When the AgMg2AlS4(110) surface (I-42m, no. 121) (S-terminated, with 2 Mg beneath and, on the other side, AgAlS2-terminated, with S beneath) is calculated with r2SCAN, the avg. surface energy γ_s is 0.64 J m-2, the position of filled surface states above the valence band edge is 0.20 eV and the mean surface stress (f_xx + f_yy)/2 (tension positive) is 0.2 N/m. We ran r2SCAN on the La3Zn3Ge2SbO14(01-11) surface (P321, no. 150) (O-terminated, with Zn beneath and, on the other side, La-terminated, with 2 O beneath) and found that its avg. surface energy γ_s is 1.26 J m-2, its onset of empty surface states below the bulk CB edge is 0.15 eV and its mean surface stress (f_xx + f_yy)/2 (tension positive) is 0.8 N/m. When the La4NiSn8(010) surface (Pmm2, no. 25) (terminated by half a layer of La2Sn4, with La2NiSn4 beneath) is calculated with r2SCAN, the avg. surface energy γ_s is 0.93 J m-2 and the mean surface stress (f_xx + f_yy)/2 (tension positive) is 0.2 N/m. We ran r2SCAN on the Hf6NiSb2(11-20) surface (P-62m, no. 189) (terminated by 2 Hf, with NiSb2 beneath and, on the other side, Hf-terminated, with 2 Hf beneath) and found that its avg. surface energy γ_s is 1.77 J m-2 and its mean surface stress (f_xx + f_yy)/2 (tension positive) is 0.7 N/m. When the Ag2GaBS4(110) surface (I-4, no. 82) (S-terminated, with AgGa beneath and, on the other side, S-terminated, with AgB beneath) is calculated with r2SCAN, the avg. surface energy γ_s is 0.38 J m-2 and the mean surface stress (f_xx + f_yy)/2 (tension positive) is 0.8 N/m. When the ScZrTi2As2(001) surface (I4mm, no. 107) (Zr-terminated, with As beneath and, on the other side, Sc-terminated, with As beneath) is calculated with r2SCAN, the avg. surface energy γ_s is 1.52 J m-2 and the mean surface stress (f_xx + f_yy)/2 (tension positive) is -0.7 N/m. We ran r2SCAN on the AuO(11-1) surface (C2/c, no. 15) (O-terminated, with 3 Au beneath and, on the other side, O-terminated, with Au beneath) and found that its avg. surface energy γ_s is 0.77 J m-2 and its mean surface stress (f_xx + f_yy)/2 (tension positive) is 1.2 N/m. When the Y10In3Sn3(10-10) surface (P-62m, no. 189) (terminated by 2 Y, with 2 Y and InSn beneath and, on the other side, Y2InSn-terminated, with 2 Y beneath) is calculated with r2SCAN, the avg. surface energy γ_s is 1.13 J m-2 and the mean surface stress (f_xx + f_yy)/2 (tension positive) is 0.7 N/m.